Calculated properties

crystal; symmetry; system; functional; remark; result
Ba3MnGe2O8; P-3m1; -; HSE06; -; "calculated largest gap near EF 4.233 eV; calculated energy separation between the highest filled and lowest empty states 4.233 eV; max. atomic spin moment ms 4.581 μB"
orthorhombic CZSiS; -; point defect In_Zn, on 1 of 4 sublattice sites; LDA+U; doubtful; "net spin magnetic moment per cell 0.470 μB; max. atomic spin moment ms 0.113 μB"
Ti4FeRu3Al8; #215; -; vdW-DF2; doubtful: the gap is so narrow that the bands may be inverted; direction-averaged hole mass mh (harmonic mean) 0.779 m_e
Mg4Zr4ZnCd; Cmmm; -; MACE-MPA-0 (machine-learned potential); -; "polycrystalline shear wave velocity 2.375 km/s; θD from the mean sound velocity 285.2 K"
TiNi5; -; (010) film, about 10 Å thick, with Pd for the outermost Ni; optB86b-vdW; -; electronic DOS in a window of about ±0.2 eV centered on the Fermi energy 0.760 states/eV per atom
Au4Sn2Sb; P21/m; Ag substituting for Au (7-fold site), 1 in 16; r2SCAN; -; "length of lattice vector a 6.476 Å; unit cell dimension b 5.660 Å; c lattice constant 8.727 Å; average bond length at the dopant site (7 nearest neighbors) 2.897 Å; per-atom volume change ΔV/V0 0.223 %"
BaIn2S2Se2; Cccm; As substituting for S, 1 in 8; HSE03; doubtful; calculated largest gap near EF 1.271 eV
Ba2HgO2Br2; C2/m; (010) surface, 10.6 Å film; r²SCAN+D4; doubtful: it includes the strain energy of another functional's geometry; surface energy per unit area 0.5 J m-2
ordered In0.2Ga0.2Al0.6P; #44; (100) facet, 7.8 Å slab; LDA; -; conduction band minimum below the vacuum level 4.4 eV
Pd2AuSi4; #166; (11-20) facet, 9.7 Å slab; PBEsol; -; surface energy per unit area 1.0 J m-2
Ti2Nb2CN3; #99; (110) facet, 10.8 Å slab; rev-vdW-DF2; -; WF 3.6 eV
Sr2Sn3O8; #12; (110) facet, 5.6 Å slab; r2SCAN; -; surface energy per unit area 1.1 J m-2